DFT results

Crystal, System, Method, Remark, Result
atomic O on the Pt(111) surface, "2.1 O atoms/nm², most stable site", rev-vdW-DF2, -, "frequency ν of the softest of the three localized O modes with the host held fixed 366 cm⁻¹; middle of three vibrational eigenfrequencies with only the O atom free to move 369 cm⁻¹; O local vibrational mode (LVM) frequency, highest of three, host frozen 425 cm⁻¹"
L21 LuCu2In, at the r2SCAN equilibrium geometry, PBEsol + Boltzmann transport with a constant mean free path, the same calculation in r2SCAN missed its lab check; the mean Hall coefficient's sign depends on the scattering that is assumed, weak-field ordinary Hall coefficient at 295 K 0.912 ×10⁻¹⁰ m³/C